Relaxed structures from a DFT study of an O vacancy near the interface of SiO2 on Si(001) (model 3)

They can include metastable forms and reference structures, such as a clean host or a free molecule. Learned potentials proposed many of the starting structures, and made any amorphous part.

A reaction's end (H8O69Si133), relaxed in HSE06:
210
Lattice="10.8886 0 0 0 10.8886 0 0.5359 0.1607 30.0152" pbc="T T T"
O 2.838 8.205 0.24
O 8.35 2.742 0.329
Si 4.397 4.148 0.737
Si 1.69 7.119 0.706
Si 3.937 9.337 0.722
Si 1.311 1.276 0.773
Si 7.485 7.4 0.812
Si 9.174 9.13 0.769
Si 7.259 1.636 0.879
Si 9.49 3.777 0.918
Si 2.826 5.431 1.948
Si 8.354 5.537 2.008
Si 0.099 8.23 2.026
Si 5.601 8.214 1.988
Si 2.828 0.034 2.059
Si 8.309 10.86 2.13
Si 5.679 2.812 2.151
Si 0.062 2.586 2.251
Si 4.242 6.778 3.322
Si 4.235 1.394 3.388
Si 1.495 4.076 3.379
Si 9.727 6.802 3.421
Si 1.456 9.57 3.417
Si 6.857 9.572 3.442
Si 7.007 4.198 3.456
Si 9.63 1.253 3.578
Si 2.86 2.735 4.742
Si 2.856 8.15 4.681
Si 8.282 8.168 4.72
Si 5.539 0.034 4.797
Si 8.293 2.737 4.795
Si 0.162 5.426 4.77
Si 5.568 5.48 4.771
Si 0.139 10.838 4.873
Si 1.502 1.37 6.124
Si 6.914 1.385 6.134
Si 4.214 4.091 6.104
Si 9.681 4.069 6.126
Si 1.521 6.8 6.091
Si 6.934 6.83 6.114
Si 4.177 9.514 6.09
Si 9.623 9.481 6.144
Si 8.289 5.43 7.439
Si 11.008 8.12 7.449
Si 5.553 2.73 7.468
Si 11.02 2.702 7.483
Si 2.855 5.439 7.464
Si 5.552 8.176 7.456
Si 2.832 10.87 7.457
Si 8.274 10.882 7.467
Si 9.641 1.339 8.83
Si 4.189 1.355 8.791
Si 1.497 4.061 8.815
Si 6.934 4.074 8.805
Si 4.21 6.801 8.823
Si 9.652 6.763 8.8
Si 1.46 9.501 8.794
Si 6.899 9.534 8.819
Si 11 5.393 10.146
Si 8.267 8.125 10.117
Si 2.851 2.696 10.167
Si 8.268 2.704 10.173
Si 5.576 5.421 10.156
Si 2.816 8.155 10.157
Si 10.998 10.843 10.162
Si 5.528 10.906 10.152
Si 1.49 1.313 11.497
Si 6.863 1.372 11.524
Si 9.65 4.048 11.521
Si 4.23 4.055 11.516
Si 1.472 6.741 11.486
Si 6.934 6.772 11.507
Si 9.609 9.466 11.476
Si 4.159 9.556 11.493
Si 11.017 2.656 12.827
Si 2.865 5.408 12.84
Si 10.938 8.048 12.802
Si 5.53 8.168 12.764
Si 8.201 10.819 12.777
Si 8.285 5.401 12.882
Si 2.816 10.876 12.918
Si 5.54 2.729 12.955
Si 9.572 1.277 14.067
Si 4.204 6.854 14.146
Si 1.402 9.392 14.107
Si 1.528 3.998 14.161
Si 6.851 9.477 14.161
Si 4.173 1.355 14.329
Si 6.939 4.107 14.309
Si 9.632 6.734 14.27
Si 10.843 10.684 15.367
Si 8.34 2.633 15.527
Si 11.07 5.324 15.512
Si 5.674 5.7 15.547
Si 2.771 8.128 15.51
Si 8.206 8.14 15.53
Si 5.546 10.818 15.589
Si 3 2.913 15.683
O 1.025 0.742 16.164
Si 10.116 3.581 16.73
Si 7.211 1.043 16.84
Si 4.149 4.569 16.787
Si 1.726 6.488 16.839
Si 9.338 9.661 16.833
Si 3.99 9.581 16.862
Si 6.811 7.09 17.073
Si 0.809 1.942 17.223
O 2.319 2.537 17.178
O 2.955 5.544 17.367
O 8.303 10.823 17.365
H 3.098 10.539 17.566
O 4.932 3.899 18.042
O 6.584 1.809 18.132
H 9.845 4.01 18.115
O 0.95 7.063 18.148
O 9.908 8.878 18.155
O 7.561 4.23 18.404
Si 5.354 8.486 18.371
O 11.199 1.266 18.602
Si 6.264 3.286 18.699
Si 7.853 5.816 18.736
O 9.397 6.352 18.907
Si 10.5 7.556 18.888
O 6.024 9.742 19.218
O 4.706 7.517 19.529
Si 10.946 1.184 20.185
O 7.117 5.922 20.159
O 5.916 3.129 20.259
O 10.951 8.012 20.375
O 4.724 0.806 20.643
O 9.359 1.127 20.563
Si 5.662 10.386 20.669
O 0.675 10.652 20.691
O 0.735 2.488 20.821
O 3.326 2.973 20.932
Si 4.792 2.352 21.125
Si 4.572 7.68 21.145
Si 10.898 9.319 21.325
O 7.042 10.848 21.355
O 1.643 4.893 21.516
O 3.072 7.223 21.543
O 4.863 9.241 21.497
Si 8.6 0.167 21.635
Si 1.889 3.279 21.619
O 9.307 9.591 21.572
Si 7.028 5.988 21.764
O 5.651 6.817 21.991
H 8.553 7.615 21.965
O 8.38 6.715 22.258
Si 2.361 6.046 22.398
O 6.973 4.581 22.564
O 5.282 2.517 22.658
O 0.724 9.058 22.735
O 8.798 0.779 23.104
O 1.79 2.713 23.124
O 3.551 5.29 23.187
Si 6.253 3.485 23.521
O 1.336 6.662 23.481
H 2.181 3.193 23.857
Si 0.651 8.038 23.983
O 7.289 2.54 24.317
H 7.461 7.363 24.268
O 10.011 7.79 24.385
Si 8.163 1.197 24.521
O 5.399 4.269 24.652
Si 4.037 5.123 24.706
Si 8.636 7.4 25.122
O 7.29 10.833 25.085
O 1.428 8.65 25.244
O 2.835 4.269 25.391
O 4.264 6.566 25.378
O 9.388 1.539 25.51
O 8.818 5.921 25.775
O 5.689 8.794 25.845
H 2.854 10.644 25.847
O 0.793 2.767 26.165
O 8.293 8.595 26.191
Si 7.049 9.638 26.162
Si 2.208 9.454 26.41
Si 4.687 7.679 26.474
Si 10.216 2.273 26.672
Si 2.049 3.65 26.654
O 3.356 8.443 26.993
O 9.418 3.622 27.11
Si 8.996 5.187 27.196
O 3.075 2.696 27.447
O 5.25 4.215 27.51
O 1.593 4.871 27.594
O 1.161 9.927 27.558
O 6.926 10.318 27.612
O 5.451 6.869 27.66
O 10.432 1.171 27.847
O 5.313 1.512 27.834
O 7.596 5.289 27.981
O 10.143 6.032 27.985
Si 4.528 2.888 28.111
Si 6.021 5.463 28.221
Si 6.094 0.338 28.632
Si 11.097 10.759 28.57
Si 0.616 5.527 28.692
O 9.985 9.761 29.215
O 1.437 6.717 29.396
H 7.721 7.318 29.4
O 5.054 10.274 29.419
O 7.135 1.057 29.613
O 4.398 3.17 29.697
O 11.051 4.396 29.745
O 5.755 5.391 29.821
O 1.038 0.353 29.866
H 2.406 2.416 29.862
